LaSc₂O₄ [Cmcm] by r²SCAN -> density 5.46 g/cm^3, E_coh per atom 6.93 eV per atom, density of states at the Fermi level 0.196 per eV per atom
Be2GaC [R-3m] by r²SCAN -> density 4.29 g/cm^3, E_coh per atom 4.67 eV per atom, density of states at the Fermi level 0.096 per eV per atom